We ran r2SCAN+rVV10 on the reaction O-H* + HfCl4 → O-HfCl3* + HCl (first ligand exchange) on Si(111), with one OH on each top Si atom (1.15 nm² cell) and found that its ZPE(adsorbed state before reaction) − ZPE(separated reactants) is 0.05 eV and its zero-point energy correction to the reaction energy from the separated reactants to the separated products is -0.10 eV.
We ran r2SCAN+rVV10 on the ligand transfer O* + CCl4 → O-CCl3* + Cl*, which hands Cl to a top Si atom (originally bonded to 4 O) on amorphous SiO2 with 1.4 free OH per nm² (1.45 nm² cell) (remark: one patch of a glass that a learned potential made; the site is in a strained three-membered ring; the surface is metastable, as it has a lower form) and found that its ZPE correction to E_ads before reaction is 0.02 eV and its ZPE(product) − ZPE(separated reactants) is 0.06 eV.